Computed values

With r2SCAN meta-GGA, we obtain for (Zn, Ti)-codoped w-GaN with Zn on 16.7% and Ti on 16.7% of cation sites (no applied stress, one SQS realization with cell contents Ga32Zn8Ti8N48) (remark: the same calculation in r2SCAN+rVV10 missed its lab check) an optical permittivity perpendicular to c of 6.15 and an optical permittivity along c of 6.39.
With DFT-LDA, we obtain for wurtzite Al0.67Sc0.33N with Y on 8.33% of the cation sites (stress-free, one quasi-random Al28Sc16Y4N48 cell) (remark: the same calculation in r2SCAN+rVV10 missed its lab check) an optical permittivity perpendicular to c of 5.65 and an optical permittivity along c of 5.90.
Calculations on Mg-doped wurtzite ZnO with Mg on 50% of cation sites (no applied stress, one SQS realization with cell contents Zn24Mg24O48) with r2SCAN meta-GGA (remark: the same calculation in r2SCAN+rVV10 missed its lab check) yield an optical permittivity perpendicular to c of 3.38 and an optical permittivity along c of 3.45.
With r2SCAN+rVV10, we obtain for Sc-doped wurtzite AlN with Sc on 27.1% of cation sites (no applied stress, one SQS realization with cell contents Al35Sc13N48) (remark: this method missed its lab check) an optical permittivity perpendicular to c of 4.83 and an optical permittivity along c of 5.05.
Calculations on Sc-doped wurtzite GaN with Sc on 58.3% of cation sites (no applied stress, one SQS realization with cell contents Sc28Ga20N48) with r2SCAN meta-GGA (remark: the same calculation in r2SCAN+rVV10 missed its lab check) yield an optical permittivity perpendicular to c of 5.98 and an optical permittivity along c of 6.27.
With HSE06 hybrid DFT, we obtain for w-GaN:Sc with Sc at 25% of cation sites, located in every other (0001) cation plane (variable-cell relaxation to zero stress, Ga36Sc12N48 supercell) (remark: the same calculation in r2SCAN+rVV10 missed its lab check) an optical permittivity perpendicular to c of 5.37 and an optical permittivity along c of 5.39.
With r2SCAN meta-GGA, we obtain for Ca-doped wurtzite ZnO with Ca on 16.7% of cation sites (no applied stress, one SQS realization with cell contents Zn40Ca8O48) (remark: the same calculation in r2SCAN+rVV10 missed its lab check) an optical permittivity perpendicular to c of 4.02 and an optical permittivity along c of 4.06.
Calculations on Ti/C co-substituted wurtzite Al0.67Sc0.33N (2.08% of cation sites Ti, 2.08% of anion sites C) (no applied stress, one SQS realization with cell contents Al31Sc16TiCN47) with r2SCAN+rVV10 (remark: this method missed its lab check) yield an optical permittivity perpendicular to c of 5.12 and an optical permittivity along c of 5.36.
Calculations on Ga-doped wurtzite Al0.67Sc0.33N with Ga on 8.33% of cation sites (no applied stress, one SQS realization with cell contents Al28Sc16Ga4N48) with r2SCAN meta-GGA (remark: the same calculation in r2SCAN+rVV10 missed its lab check) yield an optical permittivity perpendicular to c of 5.04 and an optical permittivity along c of 5.28.
With HSE06 hybrid DFT, we obtain for wurtzite AlN with Li on 12.5% of the cation sites and P on 12.5% of the cation sites (stress-free, one quasi-random Al36Li6P6N48 cell) (remark: the same calculation in r2SCAN+rVV10 missed its lab check) an optical permittivity perpendicular to c of 4.27 and an optical permittivity along c of 4.44.
Calculations on Sc-doped wurtzite GaN with Sc on 41.7% of cation sites ((0001) film, biaxial strain ε = -3%, one quasi-random cation arrangement in a Ga28Sc20N48 cell) with r2SCAN meta-GGA (remark: the same calculation in r2SCAN+rVV10 missed its lab check) yield an optical permittivity perpendicular to c of 5.74 and an optical permittivity along c of 5.93.
Calculations on wurtzite GaN with Lu on 16.7% of the cation sites ((0001) film at -1% biaxial strain, one quasi-random Ga40Lu8N48 cell) with r2SCAN+rVV10 (remark: this method missed its lab check) yield an optical permittivity perpendicular to c of 5.59 and an optical permittivity along c of 5.78.
With DFT-LDA, we obtain for Ga-doped wurtzite Al0.75Sc0.25N with Ga on 8.33% of cation sites ((0001) film, biaxial strain ε = +3%, one quasi-random cation arrangement in an Al32Sc12Ga4N48 cell) (remark: the same calculation in r2SCAN+rVV10 missed its lab check) an optical permittivity perpendicular to c of 5.33 and an optical permittivity along c of 5.64.
With DFT (PBEsol), we obtain for wurtzite GaN with Ca on 8.33% of the cation sites and Zr on 8.33% of the cation sites ((0001) film at +2% biaxial strain, one quasi-random Ga40Ca4Zr4N48 cell) (remark: the same calculation in r2SCAN+rVV10 missed its lab check) an optical permittivity perpendicular to c of 6.42 and an optical permittivity along c of 6.54.
With DFT-LDA, we obtain for (Zn, W)-codoped w-GaN with Zn on 12.5% and W on 4.17% of cation sites (no applied stress, one SQS realization with cell contents Ga40Zn6W2N48) (remark: the same calculation in r2SCAN+rVV10 missed its lab check) an optical permittivity perpendicular to c of 6.30 and an optical permittivity along c of 6.66.
Calculations on wurtzite Al0.75Sc0.25N with Mg on 2.08% of the cation sites and Zr on 2.08% of the cation sites (stress-free, one quasi-random Al34Sc12ZrMgN48 cell) with DFT-LDA (remark: the same calculation in r2SCAN+rVV10 missed its lab check) yield an optical permittivity perpendicular to c of 5.24 and an optical permittivity along c of 5.51.
Calculations on wurtzite GaN doped with Ge (18.8% of cation sites), charge-compensated by cation vacancies (6.25% of cation sites) (no applied stress, one SQS realization with cell contents Ga36Ge9N48) with r2SCAN+rVV10 (remark: this method missed its lab check) yield an optical permittivity perpendicular to c of 5.36 and an optical permittivity along c of 5.50.
With DFT (PBEsol), we obtain for Nd-doped wurtzite AlN with Nd on 4.17% of cation sites (no applied stress, one SQS realization with cell contents Al46Nd2N48) (remark: the same calculation in r2SCAN+rVV10 missed its lab check) an optical permittivity perpendicular to c of 4.80 and an optical permittivity along c of 4.98.
With r2SCAN+rVV10, we obtain for B-doped wurtzite AlN with B on 16.7% of cation sites ((0001) film, biaxial strain ε = +3%, one quasi-random cation arrangement in an Al40B8N48 cell) (remark: this method missed its lab check) an optical permittivity perpendicular to c of 4.46 and an optical permittivity along c of 4.52.
With DFT-LDA, we obtain for wurtzite AlN with Mg on 2.08% of the cation sites and O on 2.08% of the anion sites (stress-free, one quasi-random Al47MgN47O cell) (remark: the same calculation in r2SCAN+rVV10 missed its lab check) an optical permittivity perpendicular to c of 4.42 and an optical permittivity along c of 4.64.
With r2SCAN+rVV10, we obtain for (B, La)-codoped w-AlN with B on 8.33% and La on 8.33% of cation sites (no applied stress, one SQS realization with cell contents Al40B4La4N48) (remark: this method missed its lab check) an optical permittivity perpendicular to c of 4.81 and an optical permittivity along c of 4.87.
With r2SCAN+rVV10, we obtain for (Mg, Ta)-codoped w-AlN with Mg on 16.7% and Ta on 8.33% of cation sites (no applied stress, one SQS realization with cell contents Al36Mg8Ta4N48) (remark: this method missed its lab check) an optical permittivity perpendicular to c of 4.57 and an optical permittivity along c of 4.82.
Calculations on (Li, B)-codoped w-ZnO with Li on 16.7% and B on 16.7% of cation sites (no applied stress, one SQS realization with cell contents Zn32Li8B8O48) with HSE06 hybrid DFT (remark: the same calculation in r2SCAN+rVV10 missed its lab check) yield an optical permittivity perpendicular to c of 3.30 and an optical permittivity along c of 3.37.
Calculations on wurtzite Al0.75Sc0.25N with La on 8.33% of the cation sites ((0001) film at -1% biaxial strain, one quasi-random Al32Sc12La4N48 cell) with DFT (PBEsol) (remark: the same calculation in r2SCAN+rVV10 missed its lab check) yield an optical permittivity perpendicular to c of 5.78 and an optical permittivity along c of 5.95.
Calculations on (Na, Ga)-codoped w-ZnO with Na on 8.33% and Ga on 8.33% of cation sites (no applied stress, one SQS realization with cell contents Zn40Na4Ga4O48) with r2SCAN+rVV10 (remark: this method missed its lab check) yield an optical permittivity perpendicular to c of 4.23 and an optical permittivity along c of 4.27.
With HSE06 hybrid DFT, we obtain for w-GaN with mutually compensating cation and nitrogen vacancies (4.17% and 4.17% of the respective sublattices) (variable-cell relaxation to zero stress, Ga46N46 supercell) (remark: the same calculation in r2SCAN+rVV10 missed its lab check) an optical permittivity perpendicular to c of 5.07 and an optical permittivity along c of 5.13.
With DFT-LDA, we obtain for Be/O co-substituted wurtzite Al0.67Sc0.33N (2.08% of cation sites Be, 2.08% of anion sites O) (no applied stress, one SQS realization with cell contents Al31Sc16BeN47O) (remark: the same calculation in r2SCAN+rVV10 missed its lab check) an optical permittivity perpendicular to c of 5.32 and an optical permittivity along c of 5.63.
Calculations on (Zn, Ti)-codoped w-GaN with Zn on 16.7% and Ti on 16.7% of cation sites ((0001) film, biaxial strain ε = -2%, one quasi-random cation arrangement in a Ga32Zn8Ti8N48 cell) with r2SCAN+rVV10 (remark: this method missed its lab check) yield an optical permittivity perpendicular to c of 6.11 and an optical permittivity along c of 6.43.
With r2SCAN meta-GGA, we obtain for In-doped wurtzite GaN with In on 8.33% of cation sites ((0001) film, biaxial strain ε = +2%, one quasi-random cation arrangement in a Ga44In4N48 cell) (remark: the same calculation in r2SCAN+rVV10 missed its lab check) an optical permittivity perpendicular to c of 5.74 and an optical permittivity along c of 5.75.
With HSE06 hybrid DFT, we obtain for wurtzite AlN with Ca on 16.7% of the cation sites and Ta on 8.33% of the cation sites (stress-free, one quasi-random Al36Ca8Ta4N48 cell) (remark: the same calculation in r2SCAN+rVV10 missed its lab check) an optical permittivity perpendicular to c of 4.61 and an optical permittivity along c of 4.76.
Calculations on Y-doped wurtzite GaN with Y on 33.3% of cation sites ((0001) film, biaxial strain ε = +1%, one quasi-random cation arrangement in a Ga32Y16N48 cell) with r2SCAN meta-GGA (remark: the same calculation in r2SCAN+rVV10 missed its lab check) yield an optical permittivity perpendicular to c of 6.04 and an optical permittivity along c of 6.04.
Calculations on (Mg, Zr)-codoped w-GaN with Mg on 8.33% and Zr on 8.33% of cation sites ((0001) film, biaxial strain ε = +2%, one quasi-random cation arrangement in a Ga40Mg4Zr4N48 cell) with DFT (PBEsol) (remark: the same calculation in r2SCAN+rVV10 missed its lab check) yield an optical permittivity perpendicular to c of 6.26 and an optical permittivity along c of 6.39.